Computed values

| formula | space group | case | theory | remark | result |
|---|---|---|---|---|---|
| monoclinic Pb₇S₃Se₄ | C2/m, no. 12 | neutral sulfur monovacancy (V_S) (site 2 of 2), 28 atoms/cell | DFT (PBEsol) | doubtful: it relaxed to a cell whose proportions differ from the given one's by over 8% | calculated highest occupied to lowest unoccupied eigenvalue gap 0.189 eV |
| ordered Hf₀.₆Ti₀.₄S₀.₈Se₁.₂ | - | neutral titanium monovacancy (V_Ti) (next to 4 S and 2 Se) in a sheet, 30 atoms/cell | hybrid DFT (HSE06) | - | calculated highest occupied to lowest unoccupied eigenvalue gap 0.000 eV |
| rhombohedral Ga₅In₂P₃Sb₄ | R3m, no. 160 | germanium replacing antimony (Ge_Sb) (site 1 of 4), with 25% germanium | DFT (LDA) | - | calculated highest occupied to lowest unoccupied eigenvalue gap 0.000 eV |
| NaYCo4O8 | F-43m | neutral Y-on-Co antisite, 28-atom cell | HSEsol | doubtful: a reported test of magnetic order or of stability may not show what is said of it | calculated highest occupied to lowest unoccupied eigenvalue gap 3.021 eV |
| tetragonal FSbSrZn | P4/nmm, no. 129 | neutral fluorine monovacancy (V_F), 32 atoms/cell | hybrid DFT (HSE06) | doubtful: the moment doesn't fit the electron count, so bands are partly filled on this k-mesh | calculated highest occupied to lowest unoccupied eigenvalue gap 0.000 eV; total magnetic moment per cell 0.554 Bohr magnetons; maximum local spin moment 0.021 Bohr magnetons |
| monoclinic As₃GaIn₅P₃ | Pm, no. 6 | neutral phosphorus monovacancy (V_P) (site 1 of 3), 24 atoms/cell | DFT (PBEsol) | - | calculated highest occupied to lowest unoccupied eigenvalue gap 0.000 eV |
| triclinic Ge₇S₃SeTe₃ | P1, no. 1 | antimony replacing germanium (Sb_Ge) (next to 1 S and 2 Se), substitution level 1/14 | hybrid DFT (HSE06) | doubtful: it relaxed to a cell whose proportions differ from the given one's by over 8% | calculated highest occupied to lowest unoccupied eigenvalue gap 0.000 eV |
| tetragonal AgIn₃P₂Te₂ | P-4m2, no. 115 | lead replacing indium (Pb_In) (next to 2 P and 2 Te), substitution level 1/12 | SOGGA | - | calculated highest occupied to lowest unoccupied eigenvalue gap 0.000 eV |